In4ScAlAs6 (space group P3m1) was studied in DFT-PBEsol, where its mean electron effective mass equals 0.05 m_e.
A (0001) film of Au2InGa2 (about 13 Å thick (on the ordered crystal's own axes), with Sn for the outermost Ga) was studied in DFT-PBEsol, where its work function equals 4.15 eV.